Computed values

potassium hexafluorogermanate (P63mc, #186), site: K2
functional: r2SCAN+U ΔSCF estimate
estimated energy gap from the Eu²⁺ 5d level to the bottom of the conduction band: -0.30 eV

KLiSiF6 (F-43m)
functional: r2SCAN+U, at the ground state's structure
estimated energy gap from the Eu²⁺ 5d level to the bottom of the conduction band: 0.66 eV

Rb6Sr3P4S16 (I-4c2)
functional: r2SCAN+U, at the ground state's structure
estimated energy gap from the Eu²⁺ 5d level to the bottom of the conduction band: 1.13 eV

SrCaSiSe2S2 (Pnma, #62)
functional: r2SCAN+U, at the ground state's structure
estimated energy gap from the Eu²⁺ 5d level to the bottom of the conduction band: 0.48 eV